Calculated properties

individual Cu adatom on a one-atom-thick Zn overlayer lattice-matched to its Cu(111) substrate
functional: r²SCAN+rVV10
remark: the added element's arrangement is assumed
distance to the nearest Zn atom (at the easiest hop's saddle): 2.35 Å
height above the clean surface's outermost atom (at the easiest hop's saddle): 1.70 Å
Bader charge (at the easiest hop's saddle): -0.02 e
magnitude of its Hirshfeld spin moment (at the easiest hop's saddle): 0.00 μB